DFT results

## olivine-type EuNaGeO4, at 300 K
r2SCAN results
cubic forces at classical thermal displacements percent of harmonic: 17
four phonon percent of heat carrying phonons scattering: 6
tunnelling percent of conductivity: 8